First-principles data

crystal, space group, case, theory, remark, electron effective mass m* [m₀]
CsLiTa₂O₆, "Pmm2, #25", -, DFT-PBEsol, doubtful, 0.61
PbAs₂S₂Te₂, "R3̄m, #166", -, rVV10, -, 0.10
Zn₇SSe₆, "Imm2, #44", -, PBE+D3(BJ), -, 0.11
W₃MoSe₈, "Pmm2, #25", +3% (010) biaxial strain, DFT-PBE, -, 0.58
BaCdC₂O₆, "R3̄m, #166", -, LAK, doubtful, 0.71
rock-salt NaCl, -, -, DFT-PBE, -, 0.40
Na₄MoWO₈, "F4̄3m, #216", "[110] axis strained by +2.4%, remaining dimensions unchanged", optB88-vdW, doubtful, 7.29
In₃GaBN₅, "R3m, #160", -, BLYP, doubtful: the gap is so narrow that the bands may be inverted, 0.05
Pb₂TiZrO₆, "Pmm2, #25", -, DFT (LDA), doubtful, 0.97
GeSb₂S₂Te₂, "R3m, #160", "(0001)-plane biaxial strain: +3%, cell clamped out of plane", DFT (LDA), doubtful, 0.33
GeSi3C4, P3m1, -0.75% uniaxial strain along [0001], DFT-PBEsol, -, 0.35
GeBiSbTe4, R-3m, -, r²SCAN+rVV10, -, 0.11